Calculated properties

We ran HSE06 on r2SCAN geometries on a Zn atom (bonded to 4 O; 3.53 Å from the defect) at interstitial H (charge -1; as H on metal; nearest metals Ga at 1.6 Å, Ga at 2.0 Å, In at 2.6 Å, Zn at 3.5 Å and Zn at 3.5 Å) in amorphous InGaZnO₄ quenched at 270 K/ps (remark: such values missed their lab check; a learned potential made the glass; usually not the lowest form at this charge) and found that its ⁶⁷Zn quadrupolar coupling constant C_Q is -22.0 MHz.